{"compound": "fluorinated monoclinic HfO2(-111), with 18.3 F per nm²", "system": "reaction Hf* + 4 F* + NH3(g) → Hf vacancy + HfF3(NH2)(g) + HF(g) at a top Hf atom (originally bonded to 6 F; already out on the surface, 6.3 Å from its lattice site), in a rebuilt form of the surface, 1.31 nm² cell", "method": "ωB97M-V//r²SCAN+rVV10", "remark": "r2SCAN+rVV10 missed its lab check on which materials etch; the surface has many rebuilt forms, and lower ones may exist; the surface is metastable, as it has a lower form", "overall reaction energy, normalized per atom removed [eV]": 3.73}
{"compound": "α-AlF3(11-20) slab", "system": "reaction Al* + 3 F* + HCOOH(g) → Al vacancy + AlF2(HCOO)(g) + HF(g) at a top Al atom (originally bonded to 5 F), cell area 1.39 nm²", "method": "rev-vdW-DF2//r²SCAN+rVV10", "remark": "r2SCAN+rVV10 missed its lab check on which materials etch", "overall reaction energy, normalized per atom removed [eV]": 3.26}
{"compound": "bulk SnF4 crystal", "space_group": "I4/mmm", "system": "etch reaction SnF4(s) + 2 THF(g) → SnF4(THF)2(g)", "method": "HSE06-D3(BJ)//r²SCAN+rVV10", "remark": "only r2SCAN+rVV10 has a lab check's verdict", "overall reaction energy, normalized per atom removed [eV]": -0.11}